{"formula": "3C-silicon carbide", "sg": "F-43m, #216", "case": "Si-site Sc, 3C structure, defect charge 0, electron spin 1/2, nearly C3v-symmetric", "xc": "PBEsol on HSE06 geometries", "total carbon spin population [electrons]": 0.83, "total scandium spin population [electrons]": 0.10, "total silicon spin population [electrons]": 0.07}
{"formula": "diamond (carbon)", "case": "substitutional Mg impurity paired with a substitutional Sn impurity, q = -1, S = 1/2, approximately C1 symmetry", "xc": "PBEsol on HSE06 geometries", "total carbon spin population [electrons]": 0.98, "total magnesium spin population [electrons]": 0.02, "total tin spin population [electrons]": 0.01}